Computed values

At the DFT (PBE) level, the neutral tantalum vacancy in orthorhombic Al2TaNbO8 (space group Pnc2) (48-atom supercell) shows a net spin moment of the cell of 5 μB and a largest spin moment on one atom of 0.764 μB.

At the DFT (PBE) level, phosphorus substituting for sulfur (site 2 of 3) in hexagonal alpha-Al2S3 (1/18 substitution) shows a net spin moment of the cell of 1 μB and a largest spin moment on one atom of 0.314 μB.

According to BLYP+D3, the neutral nitrogen vacancy (site 4 of 8) in monoclinic SnGe3Si2N8 (space group Pm) (28-atom supercell) (remark: doubtful) has a net spin moment of the cell of 0.498 μB and a largest spin moment on one atom of 0.138 μB.

At the r2SCAN meta-GGA level, nickel substituting for copper in orthorhombic CuInPI (space group I2_12_12_1) (1/8 substitution) (remark: doubtful) shows a net spin moment of the cell of 1 μB and a largest spin moment on one atom of 0.690 μB.

According to r2SCAN+D3(BJ), silicon substituting for gallium (site 3 of 8) in trigonal Ga4Te2SeS (space group P3m1) (Si doping level: 12.5%) (remark: doubtful) has a net spin moment of the cell of 0.155 μB and a largest spin moment on one atom of 0.023 μB.

According to DFT (PBE), a neutral niobium antisite on the yttrium site (site 1 of 2) in monoclinic Y2TaNbO8 (space group C2) (24-atom supercell) (remark: doubtful: the moment doesn't fit the electron count, so bands are partly filled on this k-mesh) has a net spin moment of the cell of 1.292 μB and a largest spin moment on one atom of 1.371 μB.

According to PBE0, a neutral yttrium antisite on the thallium site in antiperovskite Y3TlC (40-atom supercell) has a net spin moment of the cell of 2 μB and a largest spin moment on one atom of 0.704 μB.

At the DFT (PBEsol) level, the neutral copper vacancy in α-CuAlCl4 (24-atom supercell) shows a net spin moment of the cell of 1 μB and a largest spin moment on one atom of 0.240 μB.

At the DFT (PBE) level, the neutral magnesium vacancy (site 1 of 2) in triclinic Mg2ZnO3 (space group P-1) (24-atom supercell) (remark: doubtful: the moment doesn't fit the electron count, so bands are partly filled on this k-mesh) shows a net spin moment of the cell of 1.756 μB and a largest spin moment on one atom of 0.174 μB.

According to DFT (PBE), the neutral osmium vacancy in skutterudite EuOs4Sb12 (34-atom supercell) has a net spin moment of the cell of 13.02 μB and a largest spin moment on one atom of 6.822 μB.

According to r2SCAN meta-GGA, a neutral Sb-on-In antisite (site 4 of 4) in In6SbAs4P (space group Cm) (36-atom cell) (remark: doubtful) has a net spin moment of the cell of 0.250 μB and a largest spin moment on one atom of 0.047 μB.

According to DFT-LDA, mercury substituting for indium (site 3 of 3) in rhombohedral In3GaAs4 (space group R3m) (1/12 substitution) (remark: doubtful) has a net spin moment of the cell of 0.003 μB and a largest spin moment on one atom of 0.000 μB.